First-principles data

Y4PdO7 [C2/m], at the lattice parameters of La4PdO7 | HSE | calculated smallest direct gap: 2.430 eV